Within HSE06 + SOC, n-type conduction in Nb2Rh2InSb in I-42d is found to have a (S²σ/τ)_max at T = 300 K of 7.9 ×10¹⁰ W/(m K² s), a (S²σ/τ)_max at T = 600 K of 19 ×10¹⁰ W/(m K² s) and a (S²σ/τ)_max at T = 900 K of 31 ×10¹⁰ W/(m K² s).